Calculated properties

| Formula | Case | Method | Remark | Result |
|---|---|---|---|---|
| Sr-Si co-doped h-BN-like GaN (8.33% Sr, 8.33% Si of cation sites), constrained to be planar | fully relaxed Ga40Sr4Si4N48 supercell, one special quasi-random structure | HSE06 on r²SCAN+rVV10 geometries | this method missed its lab check | calculated electronic band gap (counting any defect levels) 2.37 eV |
| polar orthorhombic (Pca21) HfO2 with Gd on 12.5% of the cation sites and compensating vacancies on 3.12% of the O sites | (001) film at 0% biaxial strain, one quasi-random Hf28Gd4O62 cell, uniform polarization reversal through the tetragonal structure | HSE06 on r²SCAN+rVV10 geometries | 4f levels left out | calculated electronic band gap (at the transition state) 5.58 eV |
| NbOI2-type TaOI2 monolayer | optimized from a polar starting geometry | DFT (r2SCAN) | not checked against measurements; it has no polar well | calculated electronic band gap 1.23 eV |
| SnS-type monolayer of Si2SeTe (Si and Se above, Si and Te below) | optimized from a polar starting geometry | PBEsol with spin-orbit coupling | not checked against measurements; rough, as the gap is nearly or fully closed; another form is lower than the polar one | calculated electronic band gap 0.14 eV |
| iron-doped AlN, rocksalt phase, doping level 4.17% of cation sites | fully relaxed Al46Fe2N48 supercell, one special quasi-random structure | DFT (LDA) | the same calculation in HSE06 missed its lab check | calculated electronic band gap (counting any defect levels) 0.00 eV |
| a bilayer of H-WSTe (S-W-Te from the bottom) on H-WSTe (Te-W-S from the bottom) in AbA BaB stacking | sites lettered from the bottom, anions in capitals | optB86b-vdW | not checked against measurements | calculated electronic band gap 0.55 eV |
| tetragonal (P42/nmc) HfO2 with Y on 3.12% of the cation sites and H on 1.56% of the anion sites | stress-free, one quasi-random Hf31YO63H cell | hybrid DFT (HSE06) | not checked against measurements; the tetragonal cell is distorted, and is tetragonal only on average | calculated electronic band gap (counting any defect levels) 6.22 eV |
| polar orthorhombic Hf0.5Zr0.5O2 (space group 29) with cation-site Tm at 6.25% and compensating O vacancies on 1.56% of the O sublattice | zero stress, single Hf15Zr15Tm2O63 SQS, lowest-energy unconstrained switching path found, 32 f.u. reversed | HSE06 on r²SCAN+rVV10 geometries | 4f levels left out | calculated electronic band gap (at the transition state) 5.39 eV |
| polar orthorhombic Hf0.5Zr0.5O2 (space group 29) with cation-site Lu at 6.25% and compensating O vacancies on 1.56% of the O sublattice | (001) thin film, 0% epitaxial strain, one Hf15Zr15Lu2O63 SQS supercell, lowest unconstrained path found for ferroelectric switching of 32 f.u. | HSE06 on r²SCAN+rVV10 geometries | - | calculated electronic band gap (at the transition state) 5.25 eV |
| Ga:ZrO2 in the antipolar Pbca phase, 6.25 cation% Ga, with compensating V_O on 1.56% of O sites | in-plane cell vectors of the polar phase's (001) plane scaled by -1% biaxial strain, own orientation of lowest energy, one special quasi-random Zr30Ga2O63 cell | HSE06 on r²SCAN+rVV10 geometries | not checked against measurements | calculated electronic band gap (counting any defect levels) 5.26 eV |
| two GaSe-type Ga2SeTe layers, Te-Ga-Ga-Se (from the bottom) on Se-Ga-Ga-Te (from the bottom), AbbA BccB stacked | stacking notation starts at the bottom, capitals mark anions | r²SCAN+rVV10 | not checked against measurements | calculated electronic band gap 1.52 eV |
| polar orthorhombic ZrO2 (space group 29) with cation-site Nd at 6.25% and compensating O vacancies on 1.56% of the O sublattice | biaxially strained (-2%) (001) film, single Zr30Nd2O63 SQS, coherent polarization reversal by exchange of the polar and nonpolar spacer layers | HSE06 on r²SCAN+rVV10 geometries | 4f levels left out | calculated electronic band gap (at the transition state) 5.00 eV |